We ran r2SCAN+rVV10 on In2Se6Zn3 (R3) and found that its volume per atom is 25.3 Å³/atom.